First-principles data

With RPBE on rescaled r2SCAN geometries, we obtain for a free-standing 0.56 nm diameter [10-10] nanowire of Al3Ir (space group P63/mmc) (12 atoms per repeat, as Al9Ir3) (remark: this method missed its lab check on elements' work functions; partly reconstructed from the ideal cut; counted from a Fermi level inside its gap) a Φ of 4.08 eV. With HSE06 ΔSCF on r2SCAN+rVV10 geometries, we obtain for a surface Hf atom (bonded to 7 O; 1.5 Å below the adsorbate-free surface's top heavy atom) beside intact adsorbed Ti(OMe)4 on surface-hydroxylated m-HfO2(-111) (2.3 OH_t and 2.3 OH_br per nm²) (coverage 0.76 per nm²) (remark: its lab check passed, but had no case like this; its calibration, in a metal, may not carry over; a bond of the surface opens; less sure for a transition metal in a compound) an EB(Hf 4f7/2) (adsorbate-free surface E_vac = 0, calibrated to one experimental line) of 21.17 eV. With rev-vdW-DF2, we obtain for MoBr4 on the (110) surface of molybdenum precovered with 7.1 CH3 species per nm² (1.12 nm² cell) a net Bader charge of the adsorbate of -1.02 e, an adsorption-induced work function change of 1.33 eV and a highest harmonic vibrational frequency of the adsorbate of 253 1/cm. Calculations on 1L SnSiSSe (SnS-type, top Si/Se, bottom Sn/S) (second-lowest form kept from a search in a 2×2 cell, on the polar form's lattice, space group P1) with r2SCAN+rVV10 (remark: not checked against measurements; the gap closes away from the polar form, so it's sensitive to the k-mesh; only roughly relaxed, and may have returned to the polar or another known form) yield a relative energy (polar phase set to zero) of -99.00 meV per 4-atom cell. With ωB97M(2) with measured sublimation enthalpies and rev-vdW-DF2's formation energy of the solid, we obtain for the reaction Ti(N(CH3)2)4(g) + 6 SiH2Cl2(g) → TiSi2(s) + 4 SiHCl3(g) + 4 CH3NCH2(g) + 6 H2(g) (remark: the same calculation in ωB97M-V missed its lab check) a reaction enthalpy at 298 K of 3.56 eV. Calculations on the bond scission of adsorbed CH2C(O)CHCHCHCH that gives CH2C(O)CHCHCHC* and H* on platinum (111) with rev-vdW-DF2 (remark: not checked against measurements) yield a ΔrE for separately adsorbed species of 0.13 eV. Calculations on the nearest metal to an H on metal at an O vacancy holding one H (charge +1) in amorphous In-Ga-Zn oxide (In:Ga:Zn = 1:3:6) with LAK on r2SCAN geometries (remark: such values missed their lab check; a learned potential made the glass; some sites include a lasting rearrangement of the glass) yield a mean absolute ⁶⁷Zn quadrupolar coupling constant C_Q over 9 sites where that atom is Zn of 25.1 MHz, a lowest absolute value of C_Q(⁶⁷Zn) across 9 Zn-occupied sites of 13.6 MHz, an unsigned ⁶⁷Zn QCC (C_Q), max. over 9 Zn sites of 58.9 MHz, a 1σ scatter of absolute ⁶⁷Zn C_Q values over 9 sites occupied by Zn of 14.1 MHz, an average absolute value of e²qQ/h (C_Q) for ⁷¹Ga at 13 such sites occupied by gallium of 16.1 MHz and a smallest absolute ⁷¹Ga NQCC (C_Q) across 13 sites where that atom is Ga of 7.7 MHz. With HISS, we obtain for Si on C's site next to interstitial F in 4H-SiC (space group P63mc) (on the quasi-cubic site of C, net spin 1 μB at charge +2 and 0 μB at charge +1, in a metastable form at charge +2) (remark: one charge is never the lowest (negative U); such values missed their lab check) a vertical emission energy for radiative capture of an electron by the defect in charge state +2 of 2.79 eV and a vertical optical ionization energy, hole to the valence band, initial charge state +2 of 0.89 eV. With PBEsol on r2SCAN geometries, we obtain for tin in an interstitial position in TaSi2 (space group P6_222, hexagonal) (remark: not checked against measurements; it pushes an atom of Si off its site) an E_sol(Sn) vs. bulk Sn of 5.58 eV. Calculations on a Zn atom (neighbours O at 1.90, 1.92, 1.95 and 2.33 Å; nearest metal Zn at 2.81 Å; 2.64 Å from the defect) at an O vacancy (charge +2; the missing O was bonded to 2 In and 2 Zn; nearest metals In at 2.4 Å, In at 2.5 Å, Zn at 2.6 Å, Zn at 2.6 Å and Zn at 3.4 Å) in amorphous In-Zn oxide (In:Zn = 1:5) with r2SCAN (remark: such values missed their lab check; a learned potential made the glass) yield a C_Q(⁶⁷Zn) of 38.3 MHz and an EFG asymmetry parameter η of 0.53. With r2SCAN, we obtain for a defect pair of a tin-on-zinc substitution and an oxygen vacancy in B4 ZnO (in its lowest form at each charge) (remark: not checked against measurements) a ΔV_rel (q = +2, EF = EV) of 10.7 Å^3, a relaxation volume for q = +2, EF at the CBM of 14.0 Å^3, a ∂E^f/∂ε_biax, (001) plane, tensile ε > 0, q = +2, EF = VBM of -126 meV/%, a strain sensitivity of the defect formation energy under [100] uniaxial tensile stress, signed minimum over orientations (q = +2, Fermi level at VBM) of -38 meV/% and a max. dE_f/dε over orientations (uniaxial stress ∥ [100], tensile ε > 0, q = +2, EF = E_VBM) of -31 meV/%. With DD-PBE0 on HSE06 geometries, we obtain for Si on Y's site next to interstitial H in cubic Y2O3 (space group Ia-3) (charge +1, spin 1/2, on the Y site with 6 O at a mean 2.28 Å, about C1 symmetry, nucleus: O with 3 Y at 2.20 Å, 2.9 Å from the atom with the most spin) (remark: this charge is never the stable one) a ¹⁷O Fermi contact term of -20.1 MHz, an electron–nuclear dipolar coupling constant T for ¹⁷O (A∥ = A_iso + 2T) of -4.79 MHz, a ¹⁷O quadrupolar coupling constant CQ of 0.64 MHz and a net unpaired spin inside the atomic Voronoi polyhedron of 0.034 electrons. Calculations on the bimolecular gas-phase exchange ZrH3Cl + AlH3 → ZrH4 + AlH2Cl with ωB97X-D3(BJ) yield a S(products) − S(reactants) at 298 K and 1 bar of -1.6 J/(mol K) and a ΣZPE(products) − ΣZPE(reactants) of -0.6 kJ/mol. Calculations on the reaction Sn* + 4 F* + NH3(g) → Sn vacancy + SnF3(NH2)(g) + HF(g) at a top Sn atom (originally bonded to 6 F) on (001) SnF4 (1.65 nm² cell) with r2SCAN+rVV10 (remark: this method missed its lab check on which materials etch) yield an overall reaction energy per removed atom of 4.89 eV. Calculations on Ge (space group P6_3/mmc, hexagonal) (hexagonal-diamond structure, in tension along [10-10], other stresses relaxed) with r2SCAN yield a volume change at 1% tensile strain of 0.7 %, a volume change at 2.5% tensile strain of 1.7 %, a volume change at 5% tensile strain of 3.5 %, a volume change at 7.5% tensile strain of 5.3 %, a volume change at 10% tensile strain of 7.0 % and a volume change at 12.5% tensile strain of 8.7 %. With r2SCAN+rVV10, we obtain for the etch step (*N)SiF3 + H2O(g) → *NH + SiF3(OH)(g) (H2O breaking the last Si-N back bond; once the site has reacted with 2 HF; the site also has a dative bond to *NH2) on β-Si3N4(10-10) with 4.5 NH2 and 4.5 NH per nm² (1.32 nm² cell) a newly formed N–H bond distance in the product state of 1.02 Å. With ωB97X-D3(BJ), we obtain for the exit-channel complex of the gas-phase MoCl4 + Si2Cl6 → Mo(SiCl3)Cl3 + SiCl4 silylation (triplet) an entropy with respect to the infinitely separated reactants (298 K, 1 bar) of -143.3 J/(mol K), a Σq_Hirshfeld (atoms of reactant 1) of 0.02 e and a net spin population on the first reactant fragment of 1.93. With r2SCAN, we obtain for diffusion of interstitial helium in RhAl (space group Pm-3m, cubic) (at the highest saddle for diffusion in three dimensions, He next to 2 Al and 2 Rh) a net Bader charge of helium of -0.19 e and a He Bader volume of 3.9 Å^3. Calculations on the band of the torsion of OH bonded to Hf (one mode per cell) at the reacting site before the step O-H* + O-Hf(OH)3* → (O)2Hf(OH)2* + H2O (earlier: HfCl4 binds at O-H and loses Cl as HCl, then H2O replaces the grafted group's Cl with OH, releasing HCl (three times)) on hydroxyl-terminated α-Al2O3(0001) (15.3 μ-OH/nm²) (1.4 nm² cell) with r2SCAN+rVV10 (remark: such values missed their lab check in r2SCAN+rVV10; less sure, as it couples to atoms that were held) yield a vibrational frequency in the harmonic approximation of 330 1/cm and a harmonic wavenumber after deuteration (H → D) of 256 1/cm. Calculations on W–O bond cleavage in WO2(OH)-OWO2OH (a cluster model of WO3) by F⁻ in aqueous solution (4 further explicit waters, etchant at 1 mol/L, a path on which the metal first binds the new group) with ωB97M-V/SMD//B3LYP-D4 (remark: this method missed its lab check; includes the metal's uptake of water; the metal may hold too few waters; forms with a further bridge, which can be much lower, were left out) yield a ΔG of the reactant complex vs. separated reactants (25 °C) of -61.0 kJ/mol, a ΔG_TS1 referenced to the separate reactants (W–F bond making and H transfer, T = 25 °C) of -41.6 kJ/mol, a ΔG(INT1) at 25 °C relative to separated reactants (scissile bond intact, incoming non-water ligand coordinated to the metal) of -93.4 kJ/mol, a G(TS2) − G(separated reactants) for H transfer at 25 °C of -51.1 kJ/mol, a free energy of intermediate 2, with the bond unbroken and a new non-aqua ligand on the metal centre, relative to the isolated reactants at 25 °C of -74.5 kJ/mol and a G(TS3, W-O breaking) − ΣG(isolated reactants) at 25 °C of -55.6 kJ/mol. Calculations on V_O near the a-ZrO2/a-Al2O3 interface (1.8 Å into the amorphous ZrO2 from interface 1) with r2SCAN (remark: one site in one model; the glass itself may hold the carrier; the same calculation in HSE06 missed its lab check) yield a (+1/0) charge transition level above the a-ZrO2 VBM of 3.79 eV. With r2SCAN on r2SCAN+rVV10 geometries, we obtain for a Cl atom (in CH3AlCl; bonded to Al) of reacted AlMe2Cl (split into CH3AlCl2 (with Cl from the slab, on Cl) and CH3 (on Si)) on α-cristobalite SiO2(101) slab with a surface Cl density of 4.9 atoms/nm² (coverage 0.61 per nm²) (remark: other products may be lower) a Bader effective charge of chlorine in the ground state of -0.81 e, a QTAIM charge of Cl in the presence of the core hole, including the hole's charge of 0.03 e and a Bader electron gain ΔN of the adsorbate in response to core ionization (overestimates the transferred charge) of 0.12. Calculations on the aqueous-phase reaction SiF3(Si(GeH3)(SiH3)2) + H2O2 -> SiF3(OSi(GeH3)(SiH3)2) + H2O (undissociated molecules at 1 mol/L in pure water, no explicit solvent) with r2SCAN-D4/SMD//B3LYP-D4 (remark: checked against only a few measurements) yield a ΔrG(25 °C) of -489.8 kJ/mol. With RPBE, we obtain for Si substituting for Sc at the coincidence interface of Al3Sc(111) with Si-terminated 3C-SiC(111) (one solute atom per 1.16 nm², matched at 4:13 surface cells, rotated by 13.9°, SiC strained by 4.1% and 4.1%) (remark: the same calculation in r2SCAN missed its lab check; an idealized interface, with no sites tried inside the SiC; the conductor would break within itself first; includes a transfer of charge that parted faces wouldn't have) a Rice-Wang change in work of separation per solute atom, solute on the SiC fracture surface (negative if embrittling) of 0.00 eV.